formula & system & method & remark & result \\
\hline
amorphous In-Zn oxide (In:Zn = 1:2) & In atom (neighbours O at 2.09, 2.10, 2.12, 2.15 and 2.20 Å; nearest metal Zn at 2.87 Å; 2.54 Å from the defect) at interstitial H (charge 0; as H on metal; nearest metals Zn at 2.2 Å, In at 2.5 Å, In at 2.6 Å, In at 2.9 Å and Zn at 3.0 Å) & HSE06 on r2SCAN geometries & a learned potential made the glass; the structure isn't a minimum in HSE06; this form is never the stable one in HSE06 & atomic s spin population ρs in the PAW sphere -0.004 electrons; atomic p spin population (PAW sphere) -0.003 electrons; d component of the site-projected spin magnetisation (PAW sphere) 0.002 electrons \\
amorphous oxide of Ga and Zn in the atomic ratio 5:1 & Ga atom (neighbours O at 1.84, 1.84, 1.86 and 1.88 Å; nearest metal Ga at 3.01 Å; 4.28 Å from the defect) at interstitial H (charge 0; as H on metal; nearest metals Zn at 1.8 Å, Zn at 2.3 Å, Ga at 2.5 Å, Ga at 2.9 Å and Ga at 3.1 Å) & LAK on r2SCAN geometries & a learned potential made the glass; this form is never the stable one in HSE06 & atomic s spin population ρs in the PAW sphere 0.002 electrons; atomic p spin population (PAW sphere) 0.004 electrons; d component of the site-projected spin magnetisation (PAW sphere) 0.001 electrons \\
amorphous In-Ga-Zn-O (In:Ga:Zn = 1:3:2) & H atom (neighbours Zn at 1.65 Å (which has 3 O), Zn at 1.82 Å (4 O), In at 2.43 Å (5 O); nearest O at 2.50 and 2.65 Å) at an O vacancy holding one H (charge 0; as H on metal; the missing O was bonded to 1 In, 1 Ga and 1 Zn; nearest metals Zn at 1.8 Å, Ga at 1.8 Å, In at 2.5 Å, Ga at 3.1 Å and Zn at 3.2 Å) & LAK on r2SCAN geometries & a learned potential made the glass; this form is never the stable one in HSE06 & atomic s spin population ρs in the PAW sphere 0.029 electrons \\
amorphous In-Ga-Zn-O (In:Ga:Zn = 4:2:3) & In atom (neighbours O at 2.13, 2.20, 2.21, 2.26, 2.26 and 2.33 Å; nearest metal Zn at 3.10 Å; 4.94 Å from the defect) at an O vacancy (charge +1; the missing O was bonded to 3 In and 1 Zn; nearest metals Zn at 2.0 Å, In at 2.1 Å, In at 2.5 Å, In at 3.0 Å and Zn at 3.6 Å) & r2SCAN meta-GGA & a learned potential made the glass; it may ionize in a larger cell; this form is never the stable one in HSE06 & atomic s spin population ρs in the PAW sphere 0.007 electrons; atomic p spin population (PAW sphere) 0.003 electrons; d component of the site-projected spin magnetisation (PAW sphere) 0.001 electrons \\
InGaZnO4 (amorphous, low density, 4.75 g/cm³) & H atom (neighbours Ga at 1.59 Å (which has 3 O), Zn at 2.02 Å (4 O); nearest O at 2.46 and 2.69 Å) at an O vacancy holding one H (charge 0; as H on metal; the missing O was bonded to 2 In, 1 Ga and 1 Zn; nearest metals Zn at 2.0 Å, Ga at 2.2 Å, In at 2.6 Å, In at 2.9 Å and Ga at 3.2 Å) & LAK on r2SCAN geometries & a learned potential made the glass; this form is never the stable one in HSE06 & atomic s spin population ρs in the PAW sphere 0.002 electrons \\
amorphous In-Ga oxide (In:Ga = 3:1) & In atom (neighbours O at 2.12, 2.12, 2.18, 2.19 and 2.23 Å; nearest metal Ga at 3.30 Å; 5.07 Å from the defect) at an O vacancy (charge +1; the missing O was bonded to 4 In; nearest metals In at 2.0 Å, In at 2.2 Å, In at 2.3 Å, In at 3.0 Å and Ga at 3.2 Å) & r2SCAN meta-GGA & a learned potential made the glass; it may ionize in a larger cell; this form is never the stable one in HSE06 & atomic s spin population ρs in the PAW sphere 0.005 electrons; atomic p spin population (PAW sphere) 0.000 electrons; d component of the site-projected spin magnetisation (PAW sphere) 0.000 electrons \\
amorphous oxide of Ga and Zn in the atomic ratio 1:1 & Zn atom (neighbours O at 1.96, 1.97, 1.98 and 2.01 Å; nearest metal Zn at 2.75 Å; 4.77 Å from the defect) at an O vacancy (charge +1; the missing O was bonded to 2 Ga and 2 Zn; nearest metals Ga at 1.8 Å, Ga at 1.8 Å, Zn at 2.3 Å, Zn at 2.4 Å and Zn at 3.5 Å) & LAK on r2SCAN geometries & a learned potential made the glass; this form is never the stable one in HSE06 & atomic s spin population ρs in the PAW sphere 0.003 electrons; atomic p spin population (PAW sphere) 0.002 electrons; d component of the site-projected spin magnetisation (PAW sphere) 0.001 electrons \\
amorphous oxide of In and Ga in the atomic ratio 1:1 & In atom (neighbours O at 2.06, 2.09, 2.11, 2.11 and 2.23 Å; nearest metal Ga at 2.96 Å; 4.76 Å from the defect) at an O vacancy (charge +1; the missing O was bonded to 1 In and 2 Ga; nearest metals Ga at 1.7 Å, In at 1.9 Å, Ga at 2.5 Å, Ga at 3.3 Å and In at 3.4 Å) & r2SCAN meta-GGA & a learned potential made the glass; this form is never the stable one in HSE06 & atomic s spin population ρs in the PAW sphere 0.001 electrons; atomic p spin population (PAW sphere) 0.002 electrons; d component of the site-projected spin magnetisation (PAW sphere) 0.001 electrons \\
amorphous In-Ga-Zn oxide (In:Ga:Zn = 4:1:1) & Ga atom (neighbours O at 1.89, 1.91, 1.93 and 2.05 Å; nearest metal Ga at 2.86 Å; 1.9 Å from the defect) with the most spin in its sphere at an O vacancy holding one H (charge 0; as H on metal; the missing O was bonded to 3 In and 1 Zn; nearest metals In at 1.9 Å, Ga at 1.9 Å, In at 2.5 Å, In at 3.0 Å and Zn at 3.0 Å) & r2SCAN meta-GGA & a learned potential made the glass; the structure isn't a minimum in HSE06; it may ionize in a larger cell; this form is never the stable one in HSE06 & atomic s spin population ρs in the PAW sphere 0.060 electrons; atomic p spin population (PAW sphere) 0.079 electrons; d component of the site-projected spin magnetisation (PAW sphere) 0.010 electrons \\
amorphous In-Ga-Zn-O (In:Ga:Zn = 1:1:4) & In atom (neighbours O at 2.03, 2.05, 2.08 and 2.10 Å; nearest metal Zn at 3.00 Å; 5.07 Å from the defect) at an O vacancy (charge +1; the missing O was bonded to 3 Zn; nearest metals Zn at 1.9 Å, Zn at 1.9 Å, Zn at 2.5 Å, Zn at 3.0 Å and Zn at 3.0 Å) & LAK on r2SCAN geometries & a learned potential made the glass; it may ionize in a larger cell; this form is never the stable one in HSE06 & atomic s spin population ρs in the PAW sphere 0.007 electrons; atomic p spin population (PAW sphere) 0.002 electrons; d component of the site-projected spin magnetisation (PAW sphere) 0.000 electrons \\
amorphous In-Ga-Zn oxide (In:Ga:Zn = 1:4:1) & Zn atom (neighbours O at 2.00, 2.01, 2.05, 2.07 and 2.30 Å; H at 1.75 Å; nearest metal Ga at 2.99 Å; 1.75 Å from the defect) at interstitial H (charge 0; as H on metal; nearest metals Zn at 1.7 Å, Ga at 2.1 Å, Ga at 2.6 Å, Ga at 2.7 Å and Ga at 3.1 Å) & LAK on r2SCAN geometries & a learned potential made the glass; this form is never the stable one in HSE06 & atomic s spin population ρs in the PAW sphere -0.002 electrons; atomic p spin population (PAW sphere) 0.009 electrons; d component of the site-projected spin magnetisation (PAW sphere) 0.078 electrons \\
amorphous In-Ga-Zn-O (In:Ga:Zn = 1:3:6) & Zn atom (neighbours O at 1.87, 1.88 and 1.94 Å; H at 1.66 Å; nearest metal Zn at 3.06 Å; 1.66 Å from the defect) at interstitial H (charge 0; as H on metal; nearest metals Zn at 1.7 Å, Zn at 1.7 Å, Zn at 2.8 Å, Zn at 3.0 Å and Zn at 3.1 Å) & HSE06 on r2SCAN geometries & a learned potential made the glass; the structure isn't a minimum in HSE06; this form is never the stable one in HSE06 & atomic s spin population ρs in the PAW sphere -0.011 electrons; atomic p spin population (PAW sphere) 0.019 electrons; d component of the site-projected spin magnetisation (PAW sphere) 0.054 electrons \\
amorphous In-Ga-Zn-O (In:Ga:Zn = 3:1:1) & In atom (neighbours O at 2.11, 2.11, 2.18, 2.21 and 2.31 Å; nearest metal Zn at 3.07 Å; 1.97 Å from the defect) with the most spin in its sphere at an O vacancy (charge +1; the missing O was bonded to 3 In; nearest metals In at 2.0 Å, In at 2.1 Å, In at 2.3 Å, In at 3.3 Å and Ga at 3.6 Å) & r2SCAN meta-GGA & a learned potential made the glass; it may ionize in a larger cell; this form is never the stable one in HSE06 & atomic s spin population ρs in the PAW sphere 0.040 electrons; atomic p spin population (PAW sphere) 0.027 electrons; d component of the site-projected spin magnetisation (PAW sphere) 0.010 electrons \\
amorphous oxide of Ga and Zn in the atomic ratio 1:2 & O atom (neighbours Ga at 1.81 Å (which has 4 O), Zn at 1.86 Å (2 O), Zn at 1.96 Å (4 O); 5.73 Å from the defect) at an O vacancy holding one H (charge 0; as H on metal; the missing O was bonded to 1 Ga and 2 Zn; nearest metals Ga at 1.8 Å, Zn at 1.9 Å, Zn at 2.1 Å, Zn at 3.0 Å and Ga at 3.4 Å) & LAK on r2SCAN geometries & a learned potential made the glass; this form is never the stable one in HSE06 & atomic s spin population ρs in the PAW sphere 0.005 electrons; atomic p spin population (PAW sphere) 0.052 electrons \\
amorphous In-Ga-Zn-O (In:Ga:Zn = 2:1:2) & O atom (neighbours Zn at 2.01 Å (which has 4 O), In at 2.13 Å (4 O), In at 2.17 Å (5 O), Zn at 2.24 Å (5 O); 3.65 Å from the defect) at an O vacancy (charge +1; the missing O was bonded to 3 In; nearest metals In at 2.1 Å, In at 2.2 Å, In at 2.6 Å, In at 3.3 Å and Zn at 3.5 Å) & r2SCAN meta-GGA & a learned potential made the glass; this form is never the stable one in HSE06 & atomic s spin population ρs in the PAW sphere 0.004 electrons; atomic p spin population (PAW sphere) 0.051 electrons \\
amorphous In-Ga-Zn-O (In:Ga:Zn = 1:1:2) & In atom (neighbours O at 2.03, 2.09, 2.13 and 2.19 Å; nearest metal In at 3.05 Å; 2.3 Å from the defect) at an O vacancy (charge +1; the missing O was bonded to 2 In and 2 Zn; nearest metals Zn at 2.0 Å, In at 2.1 Å, In at 2.3 Å, Zn at 2.4 Å and In at 3.2 Å) & LAK on r2SCAN geometries & a learned potential made the glass; this form is never the stable one in HSE06 & atomic s spin population ρs in the PAW sphere 0.013 electrons; atomic p spin population (PAW sphere) 0.006 electrons; d component of the site-projected spin magnetisation (PAW sphere) 0.004 electrons \\